DFT results

The reaction [C4H10O3P]* + MoCl5 → Cl* + [C4H10O3P]MoCl4* at a full inhibitor layer of butylphosphonic acid (bound by BuPO3H2 → PC4H10O3* + ½ H2; 5.7 per nm²), less one molecule per cell, on bare ruthenium(0001) (surface cell area 1.57 nm², p = 10 Pa) was studied in transition-state theory on r²SCAN+rVV10 (remark: not checked against measurements; each molecule is taken to wait as the bound ion; from a constrained structure, not a true saddle; includes a rearrangement of the surface; the reference layer relaxed to a lower form; the top may be a constrained point on the way into the layer; with estimated vibrations), where its log10 of the reactive sticking probability at 400 °C equals 0.0. Within r²SCAN+rVV10, initially clean bixbyite In₂O₃(111) with 4.5 adsorbed H atoms per nm² (cell area 1.78 nm²) (remark: a rebuilt layer, which a real surface needn't reach; electrons probably enter the slab's conduction band, so it's sensitive to the cell and method) is found to have a mean Bader charge per added hydrogen atom bonded to 1 O of 0.58 e and a mean H-O bond length for added H bonded to 1 O of 0.965 angstrom. The reaction O-SiHCl2* + H2O → O-SiHCl(OH)* + HCl (co-reactant's ligand exchange; following O-H* + SiHCl3 → O-SiHCl2* + HCl; the grafted Si is bonded to one O of the surface) on α-cristobalite SiO₂(101) terminated by 4.9 non-geminal single silanol groups per nm² (surface supercell of 1.63 nm²) was studied in RPBE//r²SCAN+rVV10 (remark: not checked against measurements), where its energy of adsorption before reaction, with negative values for bound states equals -0.36 eV, its energy of the separated products relative to the separated reactants equals -0.21 eV, its energy of reaction from isolated reactants to adsorbed products, before any product desorbs equals -0.24 eV and its E_des of the gaseous product equals 0.03 eV. Within optB88-vdW//rev-vdW-DF2, *CH₃CH₂CH₂CH₂ → *CH₃CH₂CH₂CH + *H on theta-CuAl₂(001) (Al-terminated) (remark: the same calculation in rev-vdW-DF2 missed its lab check) is found to have an activation barrier relative to the adsorbed reactant of 1.55 eV.